ordered Ga0.5Al0.5N (11-20) (R3m, no. 160), 6.3-Å-thick slab by PBE0@PBE => IP 7.05 eV
SrFI (P4/nmm, no. 129) by PBE+D3(BJ) => a-axis lattice constant 4.243 angstrom, unit-cell edge length c 8.751 angstrom, theoretical density 4.922 g/cm3, average nearest-neighbor distance ⟨d_NN⟩ 2.811 angstrom, avg. interlayer spacing 8.751 angstrom [experiment: a = 4.253, c = 8.833 Å (PbFCl type)]
Ga2AlP3 (Imm2, no. 44) by LDA (remark: doubtful: it includes the strain energy of another functional's geometry) => enthalpy of formation -0.48 eV atom⁻¹
Pt3ZnSO5 (Pm) by PBE (remark: doubtful) => harmonic mean of the directional hole effective masses 0.674 mₑ